First-principles data

RPBE//r2SCAN+rVV10 gives the reaction O-SiHCl2* + H2O2 → O-SiCl2(OH)* + H2O (oxidant's insertion; following O-H* + SiHCl3 → O-SiHCl2* + HCl; the grafted Si is bonded to one O of the surface) on α-cristobalite SiO$_{2}$(101) slab with 4.9 single Si–OH groups per square nanometer of surface (1.63 nm² cell) (remark: not checked against measurements) a reactant adsorption energy (negative if bound) of -0.29 eV, a ΔE$_{rxn}$ (separated reactants → separated products) of -4.43 eV, a ΔE (separated reactants → adsorbed products, before desorption) of -4.44 eV and an E$_{des}$ of the gas-phase product of 0.01 eV.